First-principles data

According to RPBE, Al on Ge's site next to As on Ge's site in diamond-cubic Ge in Fd-3m (at the measured lattice, charge 0, C3v symmetry, local vibrational mode: the 2nd highest of 2, mainly a stretch of As-Al) has a harmonic mode frequency ω (64-site supercell, Brillouin zone sampled at one point) of 353 cm^-1.

According to HSE06-D3//r²SCAN+rVV10, CoCp2 adsorbed on Si(111), with one CH3 on each top Si atom (coverage 0.87 per nm², intact) (remark: not checked against measurements) has an energy of adsorption, negative when adsorption is favorable of -0.39 eV.

According to r²SCAN+rVV10, the band of the symmetric N-C stretch of CH3 bonded to N (mixed with the rock of CH3 bonded to N; Si-N stretch of N bonded to two C and Si; the higher in wavenumber of 2 such; one mode per cell) at the reacting site after the step O-H* + SiMe2(NMe2)2 → O-SiMe(NMe2)2* + CH4 on α-cristobalite SiO2(101) with 4.9 single silanols per nm² (1.6 nm² cell) (remark: not checked against measurements; the product may have lower forms) has an infrared band strength per cell for out-of-plane polarisation of 53 km/mol.

According to r2SCAN, an O atom (bonded to 3 In at 2.08 to 2.13 Å) in amorphous phase of In-Ga-Zn-O with 2:1:3 cation stoichiometry (defect-free, quenched sample 5) (remark: such values missed their lab check; a learned potential made the glass) has a ¹⁷O quadrupolar coupling constant C_Q of 5.83 MHz and a quadrupolar asymmetry parameter ηQ of 0.39.

At the HSE06 on r²SCAN geometries level, a Ga atom (with a share of the trapped electrons; neighbours O at 1.89, 1.94 and 1.95 Å; nearest metal In at 2.62 Å; 2.57 Å from the defect) at interstitial H (charge -1; as a hydroxyl; nearest metals In at 2.5 Å, Ga at 2.6 Å, Ga at 2.6 Å, In at 3.0 Å and Ga at 3.2 Å) in amorphous InGaO_x (In/Ga = 1/5) (remark: such values missed their lab check; a learned potential made the glass; metals trap two of the electrons, and in HSE06 such forms are almost never as stable as charge +1) shows a C_Q (e²qQ/h) of ⁷¹Ga of -17.8 MHz and a quadrupolar asymmetry parameter ηQ of 0.51.

At the rev-vdW-DF2 level, Si/Ti-terminated TiSi(210) with one outermost Si atom replaced by Ge (axes b < c < a) (remark: this method missed its lab check on pure metals) shows a reaction energy ΔE for host + Ge(s) → Ge-substituted host + Si(s) of -0.19 eV and an energy of the impurity at this site relative to the same kind of site 5.0 Å deep (negative means more stable here) of -0.56 eV.

At the HSE06 level, the oxygen vacancy with an added hydrogen atom near the interface of Al₂O₃ deposited on In₀.₅Ga₀.₅As(110) (0.3 Å into the amorphous Al2O3 from interface 1, the upper (110) face of In0.5Ga0.5As against Al2O3) (remark: one site in one model; includes a wider rearrangement of the stack; the passivant doesn't stay bonded at the defect; its depth differs with its charge; not checked against measurements) shows a binding energy relative to an isolated H atom (positive if bound) with the Fermi level at the valence band maximum of In₀.₅Ga₀.₅As of 2.94 eV, a binding energy with respect to free atomic hydrogen for a mid-gap Fermi level in In₀.₅Ga₀.₅As (positive means favourable) of 2.68 eV and a BE w.r.t. free H atom (positive = bound, EF at In₀.₅Ga₀.₅As CB edge) of 2.42 eV.

According to RPBE//r²SCAN+rVV10, the etch step *AlF2 + HF(g) → *AlF2-F + H (on 1 O), where F is shared with Al (HF splitting its H-F bond; once the site has reacted with 2 HF) on clean α-Al₂O₃(11̄02) surface (1.22 nm² cell) (remark: not checked against measurements; a barrierless path may exist; a higher saddle may lie on the way; the saddle covers only a later part of the step; the saddle covers only part of the step) has an Ea (reverse) of -0.06 eV.

According to harmonic transition-state theory on RPBE//rev-vdW-DF2, the reaction Ru(C2H5)Cp(CO)2* → Ru(CH3CH)Cp(CO)2* + H* on Ru(10-11) (remark: an adsorbate's ring lies on the surface, and has nearly left its metal; the barrier may be far too high, as the path may not begin at the reactant's lowest pose) has a 300 °C reverse rate constant per site at unit coverages, log10(k/s⁻¹) of -2.6.

At the r²SCAN-D4//ωB97X-D3(BJ) level, the gas-phase ion-pair formation e⁻ + BCl2(hmds) → BCl2⁻ + hmds⁺ (rearranged) + e⁻ (hmds: bis(trimethylsilyl)amido) (remark: not checked against measurements) shows an Eth (thermochemical, 0 K) of 9.90 eV.

At the HSE06 level, a chromium dopant on a silicon site in sinoite (N₂OSi₂) (net spin 1 μB at charge +1 and 2 μB at charge 0) (remark: such barriers missed their lab check, and real ones can be far lower) shows a ΔEb for hole capture, q = 0 (classical, from potential energy curves along the configuration coordinate) of 0.00 eV and a Marcus barrier for hole capture in charge state 0 of 0.00 eV.

At the RPBE + harmonic transition-state theory on rescaled r²SCAN geometries and vibrations level, fluorine interstitial migration in hexagonal B₂Nb in P6/mmm (in the slowest direction, along [001]) (remark: not checked against measurements; the real crystal is probably full of vacancies, unlike this ideal one; most of the impurity would be trapped at vacancies, so a measured diffusivity would be lower) shows a base-10 logarithm of the diffusivity D (m²/s) at 100 °C of -18.2, a base-10 logarithm of the diffusivity D (m²/s) at 400 °C of -12.6, a base-10 logarithm of the diffusivity D (m²/s) at 800 °C of -10.0, an activation energy for diffusion from the Arrhenius slope at 400 °C of 0.93 eV and a log₁₀ of the diffusivity prefactor in m²/s at 400 °C of -5.7.

At the PBEsol + Landauer transport level, the P-on-Al substitutional defect at a CsCl-type RuAl Σ5 (210)[001] symmetric tilt CSL boundary (0.84 solute atoms per nm²) (remark: the same calculation in r2SCAN missed its lab check on pure metals' clean boundaries; may not be converged) shows a solute contribution to the specific grain boundary resistance of 0.17 fΩ m², a resistance–area product (RA) of 1.87 fΩ m², an average reflection probability R of 71.4 % and a specific Landauer conductance (per unit area) of 0.3828 ×10¹⁵ S/m².

At the B2GP-PLYP-D3(BJ)//ωB97X-D3(BJ) level, the gas-phase dissociative electron attachment e⁻ + SeMe(OtBu) → SeMe + OtBu⁻ (remark: not checked against measurements) shows an Eth (thermochemical, 0 K) of 0.49 eV.

At the HSE06 on r²SCAN geometries level, an O atom (bonded to 3 Ga at 1.85 to 1.87 Å) in amorphous phase of In-Ga-Zn-O with 1:4:1 cation stoichiometry (defect-free, quenched sample 3) (remark: such values missed their lab check; a learned potential made the glass) shows a ¹⁷O quadrupolar coupling constant C_Q of 5.49 MHz.

At the HSE06 level, a silver dopant on a hafnium site in HfO₄Zr in Pc (polar orthorhombic phase, Hf and Zr in alternate (001) planes, charge 0, spin 1/2, about C1 symmetry, nucleus: Hf with 7 O at 2.09 to 2.25 Å, 3.79 Å from the atom with the most spin) (remark: hardly checked against measurements for such a metal; the isotropic part lacks core polarization) shows an isotropic hyperfine coupling constant of ¹⁷⁷Hf of -8.28 MHz and an axial part (A∥ − A_iso)/2 of the ¹⁷⁷Hf hyperfine tensor of 0.86 MHz.